When Sc3S4 (space group Cmmm) is calculated with PBEsol, the density of states within about 0.2 eV of the Fermi level is 0.256 states/eV per atom, the shear modulus (Hill average) is 54.90 GPa, the Young's modulus (Hill average) is 133.7 GPa, the Poisson's ratio (Hill average) is 0.218, the longitudinal speed of sound in a polycrystal is 6.842 km/s and the transverse speed of sound in a polycrystal is 4.109 km/s.
We ran HISS+SOC on AuPb (space group P63/mmc) (in the AuSn lattice) and found that its density of states within about 0.2 eV of the Fermi level is 0.275 states/eV per atom and its mean Fermi velocity is 12.87 10⁵ m/s.